First-principles data

When TaNbIr4 [#1] is calculated with OFR2 (remark: doubtful: it includes the strain energy of another functional's geometry), the energy of mixing from TaIr2 and NbIr2 in the C2/m structure is 0.222 meV/atom.